| crystal | method | remark | E_exch, barrier for swapping with a top-layer atom [eV] |
|---|---|---|---|
| Cu on Ru(0001)-supported pseudomorphic bilayer Ag (one adatom) | r2SCAN+rVV10 | not checked against measurements; the adatom is metastable, as it's lower once it enters or rearranges the surface; it may sink or react before it hops; a lower route may have been missed; the added element's arrangement is assumed | 0.673 |
| Ru monomer on Ta(110) with a quarter of the first-layer atoms replaced by Bi | RPBE | not checked against measurements; a lower route may have been missed; the adatom is metastable, as it's lower once it enters or rearranges the surface; it may sink or react before it hops; probably depends on the cell's size; the added element's arrangement is assumed | 0.336 |
| isolated Ta adatom on Mg(0001) | r2SCAN+rVV10 | this method missed its lab check on barriers; a lower route may have been missed | 0.588 |